DFT results

harmonic transition-state theory on RPBE//rev-vdW-DF2 run on the reaction CH3C(CH3)CH3* → CH3C(CH2)CH3* + H* on Ru(10-15) finished: log10(kf/s⁻¹) at 200 °C = 13.0, log10(kf/s⁻¹) at 300 °C = 13.1, log10(kf/s⁻¹) at 400 °C = 13.1, log10 of the reverse rate constant in s⁻¹ at 300 °C, per site at unit coverages = 5.7
harmonic transition-state theory on r2SCAN+rVV10//rev-vdW-DF2 run on CH₃C(O)O* → CH₂C(O)O* + H* on Mo(110) (remark: the same calculation in rev-vdW-DF2 missed its lab check on barriers) finished: log10(kf/s⁻¹) at 200 °C = 7.0, log10(kf/s⁻¹) at 300 °C = 8.0, log10(kf/s⁻¹) at 400 °C = 8.7, log10 of the reverse rate constant in s⁻¹ at 300 °C, per site at unit coverages = 4.5